Simulation summary

| formula | case | method | result |
|---|---|---|---|
| reactant complex of the gas-phase reaction Ti(N(CH3)2)4 + SiH(NH2)3 → TiH(N(CH3)2)3 + Si(NH2)3(N(CH3)2) | singlet; second reactant: a molecular model of a hydride on nitride; surface modeled: silicon nitride | ωB97X-D3(BJ) | length of the Ti–N bond that is cleaved in the reaction 2.25 Å; Mayer bond order for the titanium–nitrogen bond that undergoes cleavage in the reaction 0.34; length of the Si–H bond that is cleaved in the reaction 1.72 Å; Mayer bond order for the silicon–hydrogen bond that undergoes cleavage in the reaction 0.47; titanium–hydrogen distance for the bond that the reaction forms 1.85 Å; MBO(Ti–H) for the bond formed during the reaction 0.40 |
| second transition state in the aqueous cleavage of the Ti-N bond of Ti(OH)3-NHTi(OH)3 (a cluster model of the oxidised surface of a nitride of Ti) by HF2⁻ | 3 further explicit waters, etchant at 1 mol/L, a path on which the metal first binds the new group; at this point: Ti-F forms | B3LYP-D4/C-PCM | r(Ti–N_leaving) 2.113 Å; imaginary frequency magnitude 44 cm-1; Ti-F distance (forming bond) 3.076 Å; angle of the bond being formed to the leaving-group bond 63 deg |
| first transition state in the aqueous cleavage of the Ti-N bond of Ti(OOH)(OH)2-NHTi(OH)3 (a cluster model of titanium nitride in peroxide) by HF | 3 further explicit waters, etchant at 1 mol/L, a path on which the metal first binds the new group; at this point: Ti-F forms and H transfer | B3LYP-D4/C-PCM | r(Ti–N_leaving) 2.078 Å; imaginary frequency magnitude 30 cm-1; Ti-F distance (forming bond) 3.369 Å; angle of the bond being formed to the leaving-group bond 64 deg |
| gaseous Ti(NCO)(OMe)3⁺ | doublet, cation of: (isocyanato)trimethoxotitanium | ωB97X-D3(BJ) | titanium–nitrogen distance 1.868 Å; minimum Ti–O distance between central atom and ligand 1.721 Å; longest centre–ligand distance r_max(Ti–O) 2.058 Å; smallest ∠(N–Ti–O) 104 deg; widest angle at titanium between Ti–N and Ti–O bonds 114 deg; smallest ∠(O–Ti–O) 105 deg |